* HBr on an otherwise clean Ru(0001) surface, adsorbed as the whole molecule, 0.99 per square nanometre: r²SCAN+rVV10 (remark: at best metastable, as a reacted form is lower in r2SCAN+rVV10) shortest Br-Ru bond length between adsorbate and surface 2.63 Å, largest change in Br–H bond distance upon adsorption 0.022 Å